DFT results

Within r2SCAN+rVV10, the etch step CCl4(g) → CCl3 (on 1 Ag) + Cl (on 3 Ag) (CCl4 breaking its C-Cl bond) on bare Ag(111) (1.15 nm² cell) (remark: not checked against measurements) is found to have a ΔE‡ relative to the adsorbed state of 0.18 eV, an energy of the TS referenced to the separated reactants of -0.36 eV, an E$_{a}$,rev of 1.56 eV and an overall energy barrier (largest energy rise from any state to any later state) of 0.18 eV.
Within LAK ΔSCF on r2SCAN geometries, an Al atom (bonded to 4 O at 1.79 to 2.08 Å; 1.9 Å from the defect's centre; 2.9 Å into the amorphous Al2O3 from the electrode's outer plane) at an O vacancy (3.7 Å into the amorphous Al2O3 from the electrode's outer plane) in a stack of a-Al$_{2}$O$_{3}$ between two Mo(110) contacts (6.2 extra O/nm²) (remark: atoms' shifts narrowly missed their lab check; one small model of the interface; the stack has a lower, rebuilt form; a final state screened by an electron from the metal, up to 1 eV under the poorly screened one; the oxide's binding energies are probably too high) is found to have an Al 2p core-electron binding energy (CEBE) from the Fermi level, with one-line calibration to experiment of 75.15 eV.